Simulation summary

LDA gives CsKSe (P4/nmm) a formation energy of -1.31 eV per atom.
LDA predicts that Au2 Ca1 Sb2 Sr1 (Cm) (remark: doubtful: the cell and its end members may not have kept one structure) has a mixing energy relative to SrAuSb and CaAuSb in the P-6m2 structure of 8.150 meV/atom.
PET-OMAD-S (machine-learned potential) gives Cd3 Hg2 Se2 Te3 (R3m) (remark: without LO-TO splitting) a highest optical phonon frequency at Γ of 185 cm-1.
HSE06 predicts that La1 Pt2 Si1 (R-3m) has a computed electronic band gap of 0.00 eV.